Relaxed structures from a DFT study of an O vacancy near the interface of amorphous Al2O3 on monolayer MoS2

They can include metastable forms and reference structures, such as a clean host or a free molecule. Learned potentials proposed many of the starting structures, and made any amorphous part.

A reaction's end (Al60H10Mo16O93S32), relaxed in r2SCAN+rVV10:
211
Lattice="12.6898 0 0 0 10.9897 0 0 0 19.6064" pbc="T T T"
S 3.735 1.482 1.524
S 6.913 1.477 1.539
S 5.322 4.218 1.536
S 0.548 6.962 1.521
S 3.744 6.958 1.516
S 6.912 6.963 1.543
S 2.151 9.712 1.522
S 5.33 9.714 1.526
S 8.492 9.717 1.546
S 0.534 1.496 1.608
S 10.074 1.477 1.553
S 2.139 4.224 1.557
S 8.494 4.219 1.55
S 11.665 4.222 1.552
S 10.069 6.971 1.551
S 11.626 9.716 1.552
Mo 2.154 0.562 3.083
Mo 5.319 0.559 3.085
Mo 8.488 0.556 3.107
Mo 11.65 0.552 3.116
Mo 0.559 3.328 3.134
Mo 3.734 3.308 3.097
Mo 6.903 3.304 3.104
Mo 10.08 3.308 3.112
Mo 5.319 6.046 3.093
Mo 8.491 6.049 3.107
Mo 2.15 6.065 3.08
Mo 11.663 6.056 3.102
Mo 0.543 8.795 3.071
Mo 3.746 8.787 3.071
Mo 6.909 8.8 3.096
Mo 10.068 8.801 3.116
S 3.737 1.467 4.638
S 0.566 6.978 4.647
S 3.735 6.97 4.644
S 2.142 9.688 4.59
S 5.313 9.716 4.643
S 0.568 1.471 4.664
S 6.895 1.47 4.66
S 10.073 1.473 4.669
S 5.314 4.218 4.66
S 8.488 4.216 4.671
S 11.659 4.241 4.671
S 2.159 4.256 4.657
S 6.898 6.968 4.657
S 10.076 6.968 4.666
S 8.481 9.716 4.672
S 11.67 9.706 4.662
H 2.034 10.607 6.491
H 8.414 6.903 6.809
H 3.316 2.423 7.217
O 2.336 2.685 7.243
O 2.382 10.912 7.344
H 9.353 2.526 7.36
O 10.522 9.31 7.604
O 11.214 3.772 7.678
O 12.406 0.716 7.759
O 4.776 2.089 7.753
O 11.603 6.785 7.791
O 8.518 6.969 7.77
O 0.768 8.997 7.828
O 9.593 1.802 7.953
Al 1.469 1.318 8.09
O 6.628 4.628 8.05
O 3.804 4.825 8.116
O 0.995 5.434 8.111
Al 12.004 9.986 8.149
Al 11.489 2.194 8.326
Al 0.753 7.25 8.278
O 2.722 7.63 8.267
Al 10.168 7.765 8.255
Al 5.222 3.67 8.403
Al 2.093 4.066 8.438
Al 11.879 5.145 8.438
Al 2.567 9.425 8.421
O 4.587 9.937 8.432
Al 7.11 6.147 8.642
O 5.593 7.184 8.597
Al 5.179 0.662 8.686
Al 3.922 6.458 8.753
O 0.614 2.685 8.983
O 6.848 1.115 9.132
Al 8.551 1.502 9.366
Al 5.559 8.777 9.384
O 2.447 1.118 9.586
H 10.831 5.593 9.832
H 12.523 4.524 9.939
O 12.036 9.992 9.946
O 0.218 7.431 9.995
O 9.95 7.714 9.998
O 11.059 2.049 10.092
O 2.539 3.78 10.142
O 9.406 0.183 10.179
O 5.204 3.429 10.197
O 2.221 9.68 10.195
O 6.933 9.402 10.267
O 7.562 6.315 10.353
O 4.887 0.575 10.512
O 3.634 6.227 10.515
Al 1.557 2.337 10.572
O 8.009 2.676 10.615
Al 11.297 0.363 10.82
Al 11.72 3.505 10.825
Al 0.621 8.981 10.847
Al 3.144 0.195 10.933
Al 6.198 1.986 10.862
Al 11.381 6.923 10.879
O 4.687 8.613 10.904
Al 3.914 4.492 11.077
Al 8.25 10.254 11.088
O 0.337 0.845 11.36
Al 8.782 7.389 11.398
Al 3.399 7.648 11.614
Al 5.633 10.035 11.744
Al 6.757 5.72 11.797
O 0.444 3.204 11.864
O 7.05 0.297 11.987
O 10.442 3.842 11.977
O 9.059 9.042 12.04
O 2.632 1.723 12.13
Al 8.779 3.262 12.052
O 1.731 8.058 12.133
O 12.474 5.769 12.193
O 10.129 6.514 12.19
O 11.96 8.41 12.187
O 5.245 5.036 12.278
O 3.89 10.388 12.416
O 10.715 10.918 12.492
O 5.865 2.37 12.624
O 2.823 4.431 12.616
O 7.649 4.438 12.692
O 7.602 6.928 12.784
Al 0.779 1.583 12.898
Al 0.955 4.477 13.069
Al 10.878 5.18 13.105
Al 0.462 7.214 13.084
Al 10.568 9.212 13.109
O 8.84 1.927 13.181
O 6.175 9.143 13.211
O 3.975 7.213 13.302
Al 7.078 1.347 13.615
Al 3.185 2.776 13.595
Al 10.31 1.127 13.688
Al 6.044 3.902 13.687
O 1.409 0.106 13.815
Al 3.143 10.905 13.862
O 11.986 1.633 14.043
Al 3.362 5.659 13.976
O 1.455 2.926 14.137
O 1.528 5.947 14.071
Al 8.025 5.853 14.129
Al 4.87 8.478 14.158
O 12.127 4.439 14.273
O 9.578 4.96 14.316
O 4.301 3.955 14.471
O 9.443 8.686 14.54
O 12.089 7.218 14.599
O 3.735 1.372 14.651
Al 7.436 9.231 14.744
O 6.943 0.017 14.801
O 6.871 2.713 14.818
O 6.484 5.337 14.823
O 11.696 9.786 14.783
O 3.619 9.57 14.931
Al 0.217 0.023 15.079
O 9.766 0.488 15.189
Al 12.554 2.908 15.351
O 5.982 8.324 15.5
Al 0.003 5.717 15.638
O 3.587 5.937 15.788
O 8.372 6.662 15.771
Al 10.025 7.232 15.797
Al 12.508 8.43 15.933
Al 9.859 4.442 16.023
Al 9.971 9.871 16.042
O 0.429 1.359 16.246
O 10.75 2.907 16.179
Al 4.378 4.41 16.237
O 1.08 9.703 16.194
Al 4.043 1.515 16.407
O 10.957 5.779 16.38
O 8.198 9.707 16.442
O 0.625 4.192 16.453
Al 2.822 9.605 16.497
Al 7.026 0.107 16.646
Al 6.992 2.838 16.587
Al 7.03 5.591 16.618
O 0.925 7.068 16.577
Al 9.821 1.478 16.652
O 3.308 3.09 16.806
O 8.296 4.22 16.789
O 10.89 8.445 16.751
O 5.702 1.404 16.879
O 8.137 1.52 17.126
O 5.86 4.16 17.054
Al 2.593 6.687 17.092
O 2.955 0.279 17.184
Al 5.511 8.161 17.188
O 3.579 8.218 17.312
O 10.553 0.079 17.451
Al 1.916 3.895 17.602
Al 1.3 0.851 17.668
O 6.236 6.725 17.692
O 5.89 9.874 17.679
H 11.304 10.927 18.058
O 2.562 5.365 18.192
H 5.395 10.308 18.383
O 1.453 2.431 18.534
O 0.318 10.874 18.701
H 0.512 9.977 18.976
H 1.034 2.42 19.413
